[PET-OMAD-S (machine-learned potential)] hexagonal Nb3CN2 in P6_322: ΔEf = -1.11 eV per atom
[r²SCAN] monoclinic Sc3AlIn2N6 in C2/m: ΔEf = -1.24 eV per atom
[PBE+D2] monoclinic Ge3SnSi2N8 in Pm (remark: doubtful: it includes the strain energy of another functional's geometry): ΔEf = -0.37 eV per atom
[PET-OMat-S (machine-learned potential)] trigonal Ti4AlCN2 in P3m1: ΔEf = -1.27 eV per atom
[MACE-MPA-0 (machine-learned potential)] rock-salt NbC: ΔEf = -0.55 eV per atom [experiment: formation enthalpy = -33 kcal/mol (NaCl type, 298 K)]
[LDA] trigonal ScCu2AlO4 in P-3m1: ΔEf = -2.48 eV per atom
[GGA-PBE] trigonal Hf2TiN3 in P-3m1: ΔEf = -1.73 eV per atom
[GGA-PBE] PbCd2Zn3Se6 in Cm: ΔEf = -0.59 eV per atom